Simulation summary

formula, method, remark, hole barrier [eV]
In3Cr/a-HfO2 gate stack, r2SCAN with HSE06 band edges, a learned potential made the glass; doubtful, 4.05